First-principles data

HISS predicts that V_O + Cl near the interface of a-Al₂O₃ on a-InGaZnO₄ (depth in a-InGaZnO₄ = 6.4 Å, relative to interface 1) (remark: one site in one model; the defect moves or rebonds away from this site; a lower structure may be missing; includes a wider rearrangement of the stack; not checked against measurements) has a passivation reaction energy (negative if exothermic) exchanging atoms with Cl2 molecules (Fermi level at mid-gap of amorphous InGaZnO4) of 0.04 eV and a passivation reaction energy (negative if exothermic) from HCl, releasing 1/2 H2 (Fermi level at mid-gap of amorphous InGaZnO4) of 1.06 eV.
HISS predicts that model 2 of the a-SiO₂/a-InGaZnO₄ interface with a nearby O vacancy and added Cl (depth in a-InGaZnO₄ = 2.3 Å, relative to interface 1) (remark: one site in one model; the defect moves or rebonds away from this site; an unsure charge correction; a lower structure may be missing; not checked against measurements) has a passivation reaction energy (negative if exothermic) exchanging atoms with Cl2 molecules (Fermi level at mid-gap of amorphous InGaZnO4) of 0.99 eV and a passivation reaction energy (negative if exothermic) from HCl, releasing 1/2 H2 (Fermi level at mid-gap of amorphous InGaZnO4) of 2.00 eV.